First-principles data

compound & symmetry & system & theory & result \\
\hline
Pd5InP & P4/mmm & in the Ni5InP lattice & DFT (LDA) & density of states within about 0.2 eV of the Fermi energy 0.103 states/eV per atom \\
TiPtPdZn & I-4m2 & - & HISS & density of states within about 0.2 eV of the Fermi energy 0.084 states/eV per atom \\
SrCaF2 & R-3m & - & DFT (r2SCAN) & density of states within about 0.2 eV of the Fermi energy 0.207 states/eV per atom \\
Cu2Ga2Sn & P-3m1 & - & DFT (PBEsol) & density of states within about 0.2 eV of the Fermi energy 0.339 states/eV per atom; isotropically averaged Drude plasma energy 8.366 eV; bare in-plane plasma frequency ωp,ab 8.022 eV; intraband plasma energy for polarisation parallel to the c axis 9.013 eV; direction-averaged resistivity scaling figure of merit (ρ0λ) 8.416 10⁻¹⁶ Ω m²; in-plane ρλ product 9.023 10⁻¹⁶ Ω m² \\